the reaction Rh(CH2CHCHCH)(Cp)* → Rh(Cp)* + CH2CHCHCH* on Rh(100) was studied in harmonic transition-state theory on optB88-vdW//rev-vdW-DF2 (remark: the same calculation in rev-vdW-DF2 missed its lab check on barriers; the barrier may be too low, as DFT didn't follow the whole path), where its log10 of the reverse rate constant in s⁻¹ at 300 °C, per site at unit coverages equals 3.3.